Simulation summary

Ca2Pd3Sb (P63/mmc), (10-10) surface, 9.7 Å film | TASK (remark: doubtful) | density of states within about 0.2 eV of the Fermi level 0.443 states/eV per atom
YbRu2Si2 (I4/mmm), (100) surface, 8.3 Å film | HSEsol | density of states within about 0.2 eV of the Fermi level 0.315 states/eV per atom
AgCu5(010) surface (Cmmm), 10.9 Å thick layer | HISS (remark: doubtful) | density of states within about 0.2 eV of the Fermi level 0.184 states/eV per atom
Ti2GaN, slab model of the (11-20) surface, roughly 9 angstroms thick, using the ordered phase's crystallographic axes, outermost titanium atoms replaced by zirconium | HSE06 | density of states within about 0.2 eV of the Fermi level 0.391 states/eV per atom | spin polarisation near the Fermi level 8.45 % | largest spin moment on one atom 0.107 μB
Y2ZrIr3(10-10) surface (P6_3/mmc), 9.8 Å thick layer | HSE06 | density of states within about 0.2 eV of the Fermi level 0.535 states/eV per atom
NbNi8 (I4/mmm) | PBEsol | density of states within about 0.2 eV of the Fermi level 1.288 states/eV per atom | spin polarisation near the Fermi level -21.62 % | shear modulus (Hill average) 93.30 GPa | Young's modulus (Hill average) 246.7 GPa | elastic constant C11 385.7 GPa | elastic constant C12 112.6 GPa
ScPd, (110) film, about 9 Å thick, with Zr for the outermost Sc | PBEsol | density of states within about 0.2 eV of the Fermi level 0.852 states/eV per atom
SrZn2InGa (I4mm) | HSE12s | density of states within about 0.2 eV of the Fermi level 0.298 states/eV per atom
VPd(100) surface (P4/nmm), 4.6 Å thick layer | PBEsol | density of states within about 0.2 eV of the Fermi level 0.925 states/eV per atom
PdAgF4(001) surface (P2_1/c), 5.6 Å thick layer | PBEsol (remark: doubtful: a missing or small moment may come from starting with too little spin, or none) | density of states within about 0.2 eV of the Fermi level 1.082 states/eV per atom
TiRh2(100) surface (Pnma), 10.5 Å thick layer | LDA | density of states within about 0.2 eV of the Fermi level 0.797 states/eV per atom
AuCu5Sn6(11-20) surface (R-3), 10.8 Å thick layer | PBEsol | density of states within about 0.2 eV of the Fermi level 0.424 states/eV per atom
ordered W0.5Mo0.5Te2 (Pmn2_1), 2D sheet, 2-layer | rev-vdW-DF2 | density of states within about 0.2 eV of the Fermi level 0.205 states/eV per atom
Ag3Al(11-20) surface (P-6m2), 7.2 Å thick layer | HISS | density of states within about 0.2 eV of the Fermi level 0.223 states/eV per atom
HfNiGe(11-20) surface (P6_3mc), 8.1 Å thick layer | TM | density of states within about 0.2 eV of the Fermi level 0.662 states/eV per atom
BaRh2Zn(11-20) surface (R3m), 10.9 Å thick layer | MS-B86bl | density of states within about 0.2 eV of the Fermi level 1.040 states/eV per atom
MgZn2Al2 (I4/mmm) | PBEsol | density of states within about 0.2 eV of the Fermi level 0.278 states/eV per atom
La2Ni3Si2 (C2/m), (001) surface, 5.9 Å film | WC | density of states within about 0.2 eV of the Fermi level 0.938 states/eV per atom
CaHg2(11-20) surface (P6/mmm), 4.9 Å thick layer | r²SCAN+D3(BJ)-ATM+SOC (remark: doubtful) | density of states within about 0.2 eV of the Fermi level 0.755 states/eV per atom
Sc2HfGa(110) surface (P4/mmm), 4.5 Å thick layer | r2SCAN | density of states within about 0.2 eV of the Fermi level 0.905 states/eV per atom
Hf2ZrIn3 (Cmmm) | WC | density of states within about 0.2 eV of the Fermi level 0.669 states/eV per atom
Pt5Cu7(010) surface (C2/m), 12.1 Å thick layer | r²SCAN+SOC | density of states within about 0.2 eV of the Fermi level 0.617 states/eV per atom
LuCo2Ge2(100) surface (I4/mmm), 3.9 Å thick layer | r2SCAN | density of states within about 0.2 eV of the Fermi level 0.931 states/eV per atom
TiCuAl (P-6m2), (11-20) surface, 8.4 Å film | HSE06 | density of states within about 0.2 eV of the Fermi level 0.633 states/eV per atom